Benchmark for LiHoF4 (I41/a)

### Density
| source | value | notes |
|---|---|---|
| r2SCAN | 5.88 g/cm³ | calculated |
| HSE06 | 5.81 g/cm³ | calculated |
| r²SCAN+rVV10 | 5.96 g/cm³ | calculated |
| experiment | 5.7 g/cm³ | scheelite, from lattice constants |
| experiment | 5.72 g/cm³ | scheelite |